silicon-I, Sb_{Si}-V_{Si} pair, charge 0, spin 1/2, about Cs symmetry, nucleus: Si with 4 Si at 2.34 to 2.38 Å, 5.92 Å from the atom with the most spin, mean of 2 alike | r²SCAN on HSE06 geometries (remark: the ground state is unsure) | Voronoi spin population of the atom 0.020 electrons